CdMg₁₆P₁₆Sr₇ (space group Cm, monoclinic), without spin polarization; r2SCANh; volume per atom 23 Å³/atom